Simulation summary

compound	system	functional	remark	result
bare TiO2 rutile (110) surface	C atom (in C5HF6O2; bonded to H and 2 C) of reacted hexafluoroacetylacetone (enol) (split into C5HF6O2 (on Ti) and H (on O)), coverage 0.87 per nm²	r2SCAN ΔSCF on r2SCAN+rVV10 geometries	its lab check passed, but had no case like this; other products may be lower	core-level C 1s binding energy (from the vacuum level of the adsorbate-free surface, calibrated to one measured line) 290.46 eV
HfO2(-111) (monoclinic, hydroxylated, 2.3 terminal OH nm⁻² + 2.3 bridging OH nm⁻²)	C atom (bonded to 3 H and N; one of 6 alike) of intact adsorbed Al(NMe2)3, coverage 0.76 per nm²	PBEsol ΔSCF on r2SCAN+rVV10 geometries	its lab check passed, but had no case like this	core-level C 1s binding energy (from the vacuum level of the adsorbate-free surface, calibrated to one measured line) 289.66 eV
hydroxyl-terminated α-Al2O3(0001) at a bridging OH coverage of 15.3 nm⁻²	C atom (in a molecule with no bond to the surface; bonded to 3 H and C; one of 6 alike) of intact adsorbed W(NtBu)2(NMe2)2, coverage 0.73 per nm²	r2SCAN ΔSCF on r2SCAN+rVV10 geometries	its lab check passed, but had no case like this	core-level C 1s binding energy (from the vacuum level of the adsorbate-free surface, calibrated to one measured line) 289.09 eV
β-Si3N4(0001) with 6.0 NH2 and 6.0 NH per nm²	C atom (in a molecule with no bond to the surface; bonded to N and 3 C; one of 2 alike) of intact adsorbed Mo(NtBu)2(NMe2)2, coverage 0.67 per nm²	r2SCAN ΔSCF on r2SCAN+rVV10 geometries	its lab check passed, but had no case like this	core-level C 1s binding energy (from the vacuum level of the adsorbate-free surface, calibrated to one measured line) 290.62 eV
(101) surface of α-cristobalite SiO2 with a single-silanol density of 4.9 nm⁻²	C atom (in CH3O3Zn; bonded to 3 H and O) of the adsorbed product of the step O-ZnMe* + O3 → O-Zn(OOOMe)* (earlier: ZnMe2 binds at O-H and loses Me as CH4), coverage 0.61 per nm²	HSE06 ΔSCF on r2SCAN+rVV10 geometries	its lab check passed, but had no case like this; the product may have lower forms	core-level C 1s binding energy (from the vacuum level of the adsorbate-free surface, calibrated to one measured line) 292.55 eV
pristine W(110)	C atom (in C2H4; bonded to 2 H and C, and to 2 W of the surface) of the adsorbed product of the step Et* → CH2=CH2* + H* (earlier: Et is adsorbed alone), coverage 0.88 per nm²	r2SCAN ΔSCF on r2SCAN+rVV10 geometries	its lab check passed, but had no case like this; the product may have lower forms	core-level C 1s binding energy (from the Fermi level, calibrated to one measured line) 284.13 eV
pristine Co(0001)	C atom (in CO; bonded to O, and to 3 Co of the surface) of reacted COS (split into CO (on Co) and S (on Co)), coverage 1.19 per nm²	RPBE ΔSCF on r2SCAN+rVV10 geometries	its lab check passed, but had no case like this; other products may be lower	core-level C 1s binding energy (from the Fermi level, calibrated to one measured line) 285.13 eV
pristine Mo(110)	C atom (bonded to 3 H and F) of intact adsorbed CH3F, coverage 0.89 per nm²	RPBE ΔSCF on r2SCAN+rVV10 geometries	its lab check passed, but had no case like this	core-level C 1s binding energy (from the Fermi level, calibrated to one measured line) 286.91 eV
pristine Cu(111)	C atom (in C2H5N; bonded to 3 H and N) of the adsorbed product of the step NMe2* → MeN=CH2* + H* (earlier: NMe2 is adsorbed alone), coverage 1.14 per nm²	r2SCAN ΔSCF on r2SCAN+rVV10 geometries	its lab check passed, but had no case like this; the product may have lower forms	core-level C 1s binding energy (from the Fermi level, calibrated to one measured line) 285.99 eV
bare NiSi(010), in the setting Pnma, whose b is the shortest axis	C atom (bonded to 3 H and N; one of 6 alike) of intact adsorbed HfCp(NMe2)3, coverage 0.44 per nm²	PBEsol ΔSCF on r2SCAN+rVV10 geometries	its lab check passed, but had no case like this; the thin slab distorts; the surface is metastable, as it has a lower form	core-level C 1s binding energy (from the Fermi level, calibrated to one measured line) 285.73 eV
pristine Ru(0001)	C atom (bonded to H and 2 C, and to 3 Ru of the surface; one of 2 alike) of intact adsorbed NiCp2, coverage 0.99 per nm²	PBEsol ΔSCF on r2SCAN+rVV10 geometries	its lab check passed, but had no case like this; partly dissociated, with a bond stretched by over 18%	core-level C 1s binding energy (from the Fermi level, calibrated to one measured line) 284.74 eV
clean Si(111) 2×2, adatom/rest-atom reconstructed	C atom (in C5H7O2; bonded to O and 2 C; one of 2 alike) of reacted acetylacetone (enol) (split into C5H7O2 (on Si) and H (on Si)), coverage 0.65 per nm²	r2SCAN ΔSCF on r2SCAN+rVV10 geometries	the real surface's full reconstruction is left out; other products may be lower; less sure, as electrons probably drifted into a level that the hole pulls down	core-level C 1s binding energy (from the vacuum level of the adsorbate-free surface, calibrated to one measured line) 291.07 eV
clean TiN(100) surface	C atom (bonded to 3 H and N) of intact adsorbed MeNH2, coverage 0.86 per nm²	RPBE ΔSCF on r2SCAN+rVV10 geometries	its lab check passed, but had no case like this	core-level C 1s binding energy (from the Fermi level, calibrated to one measured line) 287.12 eV
pristine Pt(111)	C atom (in C2H5Al; bonded to 3 H and C) of reacted AlEt3 (split into C2H5Al (on Pt) and 2 × C2H5 (on Pt)), coverage 0.94 per nm²	PBEsol ΔSCF on r2SCAN+rVV10 geometries	its lab check passed, but had no case like this; other products may be lower; a charge-transfer final state, so the main line may lie higher	core-level C 1s binding energy (from the Fermi level, calibrated to one measured line) 284.34 eV
bare Rh(111)	C atom (in C4H10NSi; bonded to 3 H and C; one of 2 alike) of reacted SiH3(NEt2) (split into C4H10NSi (on Rh) and 3 × H (on Rh)), coverage 1.01 per nm²	PBEsol ΔSCF on r2SCAN+rVV10 geometries	its lab check passed, but had no case like this; other products may be lower; the hole is probably overscreened in this small cell; a charge-transfer final state, so the main line may lie higher	core-level C 1s binding energy (from the Fermi level, calibrated to one measured line) 284.54 eV
clean Cu2O(111) surface	C atom (bonded to 2 O and C) of intact adsorbed acetic acid, coverage 0.81 per nm²	HSE06 ΔSCF on r2SCAN+rVV10 geometries	its lab check passed, but had no case like this; another termination may be more stable; the surface is metastable, as it has a lower form; includes a rearrangement of the slab; less sure, as electrons probably drifted into a level that the hole pulls down	core-level C 1s binding energy (from the vacuum level of the adsorbate-free surface, calibrated to one measured line) 294.09 eV
unpassivated diamond (100) 2×1 with symmetric dimers	surface C atom (bonded to H and 3 C; 0.1 Å above the adsorbate-free surface's top heavy atom) beside reacted AlMe2Cl (split into CH2AlCl (on C), CH3 (on C) and H (on C)), coverage 0.99 per nm²	PBEsol ΔSCF on r2SCAN+rVV10 geometries	its lab check passed, but had no case like this; other products may be lower	core-level C 1s binding energy (from the vacuum level of the adsorbate-free surface, calibrated to one measured line) 290.52 eV; core-level C 1s binding-energy shift (relative to the substrate's own line) -0.54 eV
clean monoclinic ZrO2(-111) slab	C atom (bonded to 3 H and C; one of 4 alike) of intact adsorbed SiH3(NiPr2), coverage 0.75 per nm²	HSE06 ΔSCF on r2SCAN+rVV10 geometries	its lab check passed, but had no case like this	core-level C 1s binding energy (from the vacuum level of the adsorbate-free surface, calibrated to one measured line) 289.52 eV
clean AlN(10-10) surface	C atom (in C2H5Zn; bonded to 3 H and C) of the adsorbed product of the step ZnEt2 → ZnEt* + Et*, coverage 1.08 per nm²	PBEsol ΔSCF on r2SCAN+rVV10 geometries	its lab check passed, but had no case like this; the product may have lower forms	core-level C 1s binding energy (from the vacuum level of the adsorbate-free surface, calibrated to one measured line) 290.08 eV
pristine Ir(111)	C atom (bonded to H, 2 C and Co; C-C 1.40 to 1.44 Å, C-Co 2.15 Å; one of 4 alike) of intact adsorbed CoCp2, coverage 0.98 per nm²	PBEsol ΔSCF on r2SCAN+rVV10 geometries	its lab check passed, but had no case like this; partly dissociated, with a bond stretched by over 18%; may be in another magnetic state	core-level C 1s binding energy (from the Fermi level, calibrated to one measured line) 284.20 eV
clean MgO(100) surface	C atom (bonded to H, O and 2 C) of intact adsorbed iPrOH, coverage 0.71 per nm²	HSE06 ΔSCF on r2SCAN+rVV10 geometries	-	core-level C 1s binding energy (from the vacuum level of the adsorbate-free surface, calibrated to one measured line) 291.36 eV